Simulation summary

Within r²SCAN+U, trigonal CoCrO4H2 (P-3m1) is found to have an energy separation to the next valence band of the same spin of 0.00 eV.
rhombohedral Sc6TcO12 (R-3) was studied in r²SCAN, where its energy separation to the next valence band of the same spin equals 1.23 eV.
monoclinic Li4GaCr3O8 (P2/m) was studied in r²SCAN+U, where its energy separation to the next valence band of the same spin equals 0.11 eV.
TlPd(SO4)2 (P-1) was studied in r²SCAN, where its energy separation to the next valence band of the same spin equals 0.39 eV.
Within r²SCAN+U, monoclinic CdFeF5 (C2/c) is found to have an energy separation to the next valence band of the same spin of 0.32 eV.
tetragonal LiCeOS (P4/nmm) was studied in r²SCAN, where its energy separation to the next valence band of the same spin equals 0.00 eV.
samsonite (Ag4MnSb2S6) was studied in r²SCAN, where its energy separation to the next valence band of the same spin equals 0.07 eV.
BaAg6F12 (R-3m) was studied in r²SCAN, where its energy separation to the next valence band of the same spin equals 0.25 eV.
rhombohedral Tl3Sm3NpS8 (R-3m) was studied in r²SCAN+rVV10, where its energy separation to the next valence band of the same spin equals 0.16 eV.
Within r²SCAN+U, orthorhombic LiMgCrO4 (Cmcm) is found to have an energy separation to the next valence band of the same spin of 0.00 eV.
NpHBr6 (C2/m) was studied in r²SCAN+rVV10, where its energy separation to the next valence band of the same spin equals 0.02 eV.
orthorhombic La2GdSbO7 (Imma) was studied in r²SCAN, where its energy separation to the next valence band of the same spin equals 0.16 eV.